Simulation summary

Cd2P3I (C2/c), (010) surface, 13.9 Å film by r2SCAN+D3(BJ)+SOC (remark: doubtful: it includes the strain energy of another functional's geometry) → surface energy γ 0.96 J m⁻²
BaCuSe2(100) (No. 129), 9.1 Å thin film by HSE06 hybrid DFT (remark: doubtful: it includes the strain energy of another functional's geometry) → surface energy γ 0.50 J m⁻²
Na5InO4 (Pmmn), (010) surface, 15.2 Å film by MACE-MPA-0+D3(BJ) (machine-learned potential) → surface energy γ 0.92 J m⁻²
NbW2(010) (No. 65), 13.5 Å thin film by SOGGA (remark: doubtful: it includes the strain energy of another functional's geometry) → surface energy γ 3.26 J m⁻²
Ca2ZrO4 (Pbam), (010) surface, 4.9 Å film by DFT (PBEsol) → surface energy γ 1.21 J m⁻²
NiCu (P63/mmc), (10-10) surface, 8.6 Å film by PET-OMat-S (machine-learned potential) → surface energy γ 1.84 J m⁻²
RhAsP(110) (No. 14), 8.0 Å thin film by SCAN+rVV10 (remark: doubtful: it includes the strain energy of another functional's geometry) → surface energy γ 1.81 J m⁻²
HfTa5Mo4(101) (No. 123), 6.3 Å thin film by HSE06 hybrid DFT (remark: doubtful: it includes the strain energy of another functional's geometry) → surface energy γ 3.09 J m⁻²
YZrAs(100) (No. 129), 6.1 Å thin film by PET-OMAD-S (machine-learned potential) → surface energy γ 1.43 J m⁻²
Au2SnSb(11-20) (No. 166), 6.1 Å thin film by DFT (PBEsol) → surface energy γ 0.70 J m⁻²
Sc5ZrP6(010) (No. 12), 11.1 Å thin film by BEEF-vdW (remark: doubtful: it includes the strain energy of another functional's geometry) → surface energy γ 1.54 J m⁻²
LaTaN2O(110) (No. 26), 9.9 Å thin film by vdW-DF3-opt2 (remark: doubtful: it includes the strain energy of another functional's geometry) → surface energy γ 1.99 J m⁻²
Rh3Al4 (R-3m), (0001) surface, 13.4 Å film by WC (remark: doubtful: it includes the strain energy of another functional's geometry) → surface energy γ 1.61 J m⁻²
Y5RhPd4(101) (No. 123), 6.8 Å thin film by DFT (PBEsol) → surface energy γ 1.51 J m⁻²
Ba2InO3Cl(100) (No. 129), 6.3 Å thin film by DFT (PBEsol) → surface energy γ 0.76 J m⁻²
BaO3(010) (No. 41), 3.6 Å thin film by DFT (PBEsol) → surface energy γ 0.43 J m⁻²
CaLa4N4(101) (No. 87), 8.9 Å thin film by DFT-LDA (remark: doubtful: it includes the strain energy of another functional's geometry) → surface energy γ 0.76 J m⁻²
Mg2NiSi(11-20) (No. 194), 6.1 Å thin film by DFT-LDA (remark: doubtful: it includes the strain energy of another functional's geometry) → surface energy γ 1.22 J m⁻²
Nb6Mo5Ru(001) (No. 71), 20.3 Å thin film by WC (remark: doubtful: it includes the strain energy of another functional's geometry) → surface energy γ 2.94 J m⁻²
Mg2Ir3Sb (P-3m1), (10-10) surface, 11.5 Å film by HSE06 hybrid DFT (remark: doubtful: it includes the strain energy of another functional's geometry) → surface energy γ 1.65 J m⁻²
actinium oxychloride (AcOCl) (No. 129), (100) face, 6.3 Å thin film by DFT (PBEsol) → surface energy γ 0.80 J m⁻²
Ca3InN3(001) (No. 63), 12.5 Å thin film by HSE06 hybrid DFT → surface energy γ 0.62 J m⁻²
CdZnS2(010) (No. 26), 20.6 Å thin film by r2SCAN+D3(BJ) → surface energy γ 0.61 J m⁻²
TcP3(010) (No. 62), 6.1 Å thin film by DFT-LDA (remark: doubtful: it includes the strain energy of another functional's geometry) → surface energy γ 1.91 J m⁻²
BaPtGa3(100) (No. 107), 8.9 Å thin film by optB88-vdW (remark: doubtful: it includes the strain energy of another functional's geometry) → surface energy γ 0.86 J m⁻²
Ta2AlC(11-20) (No. 160), 6.1 Å thin film by r2SCAN meta-GGA → surface energy γ 2.92 J m⁻²
Sr4Mg5La(101) (No. 123), 12.0 Å thin film by r2SCAN+SOC (remark: doubtful: it includes the strain energy of another functional's geometry) → surface energy γ 0.69 J m⁻²
LuAg4 (I4/m), (100) surface, 9.9 Å film by HSE06 hybrid DFT (remark: doubtful: it includes the strain energy of another functional's geometry) → surface energy γ 1.25 J m⁻²
Hg3S2Se(010) (No. 36), 7.3 Å thin film by DFT (PBEsol) → surface energy γ 0.19 J m⁻²
HfO2 (Pmn21), (100) surface, 8.5 Å film by r2SCAN meta-GGA → surface energy γ 2.02 J m⁻²
Mn3Co3Si2 (R3m), (11-20) surface, 7.9 Å film by DFT (PBEsol) (remark: doubtful: the cells may be in different spin or electronic states, so their differences needn't come from the stated change) → surface energy γ 2.48 J m⁻²
silver nickelate (AgNiO2) (No. 12), (100) face, 5.2 Å thin film by r2SCAN meta-GGA (remark: doubtful: the cells may be in different spin or electronic states, so their differences needn't come from the stated change) → surface energy γ 0.10 J m⁻²